Computed values

At the SevenNet-l3i5 (machine-learned potential) level, the (010) surface plane of MgSi (No. 2) (11.5-Å-thick slab) shows a surface energy γ of 0.5 J/m^2.

According to GGA-PBEsol, the (110) surface plane of fcc Th (8.8-Å-thick slab) has a surface energy γ of 1.4 J/m^2.

At the WC level, the (10-10) surface of Mo3InSe3 (P63/m) (15.2 Å film) (remark: doubtful: it includes the strain energy of another functional's geometry) shows a surface energy γ of 0.1 J/m^2.

According to PET-OMAD-S (machine-learned potential), the (0001) surface of LiAg2 (P-3m1) (13.7 Å film) has a surface energy γ of 0.7 J/m^2.

At the MACE-MPA-0 (machine-learned potential) level, the (100) surface plane of RhIrO4 (No. 65) (9.6-Å-thick slab) shows a surface energy γ of 1.3 J/m^2.

According to GGA-PBEsol, the (11-20) surface plane of ordered Na0.5Li2.5P (No. 156) (6.5-Å-thick slab) has a surface energy γ of 0.7 J/m^2.

According to RPBE, the (010) surface plane of Pb6S5Se (No. 12) (12.6-Å-thick slab) (remark: doubtful: it includes the strain energy of another functional's geometry) has a surface energy γ of 0.1 J/m^2.

According to MACE-MPA-0 (machine-learned potential), the (111) surface plane of fcc Ni (5.9-Å-thick slab) has a surface energy γ of 2.4 J/m^2. In the lab, Ni (Fm-3m) shows a mean surface energy of 2.28 J/m² (solid-vapor surface).

According to PET-OMat-S (machine-learned potential), the (101) surface plane of CuO (No. 131) (12.8-Å-thick slab) has a surface energy γ of 0.7 J/m^2.

According to GGA-PBEsol, the (100) surface plane of Pt2Si (No. 139) (5.9-Å-thick slab) has a surface energy γ of 1.8 J/m^2.

At the PET-OMAD-S (machine-learned potential) level, the (001) surface plane of rock-salt HfC (No. 225) (18.4-Å-thick slab) shows a surface energy γ of 1.9 J/m^2. Measurements on HfC (phase not stated) find a mean surface energy of 2.13 J/m² (1723 K, multiphase equilibrium).

According to DFT-LDA, the (11-20) surface plane of NiAs-type NiSb (7.8-Å-thick slab) (remark: doubtful: it includes the strain energy of another functional's geometry) has a surface energy γ of 1.2 J/m^2.